{"formula": "AmMn3Ba4O12", "sg": "R-3m", "xc": "r2SCAN+U", "distance to the next valence band of its spin [eV]": 0.00}
{"formula": "Ti2VAl", "sg": "Fm-3m", "xc": "r²SCAN", "permittivity at 633 nm (ε1)": 8.0, "permittivity at 633 nm (ε2)": 19}
{"formula": "Ce3ZrO7", "sg": "Cmcm", "xc": "HSE", "computed least direct gap [eV]": 0.42}
{"formula": "GaSr2Ge3", "sg": "Cm", "xc": "r²SCAN", "bulk modulus [GPa]": 51}